Within r²SCAN on HSE06 geometries, a complex of a Si atom occupying a Zr lattice site and a Cl atom occupying an O lattice site in monoclinic ZrO$_2$ (P2$_1$/c, No. 14) (charge 0, spin 1/2, on the O site with 3 Zr at a mean 2.09 Å, about C1 symmetry, nucleus: Zr with 7 O at 2.05 to 2.32 Å, 5.65 Å from the atom with the most spin) (remark: hardly checked against measurements for such a metal; this charge is never the stable one; the orbital term is left out, and may be large; the isotropic part lacks core polarization; in a test radical the isotropic part was over 25% off the all-electron value) is found to have a Zr-91 spin-dipolar hyperfine constant A$_{dip}$ (A∥ = A$_{iso}$ + 2A_dip) of 0.47 MHz.